Zr5C4 (R-3m); HSE06 hybrid DFT; density of states within about 0.2 eV of the Fermi level: 0.346 states/eV per atom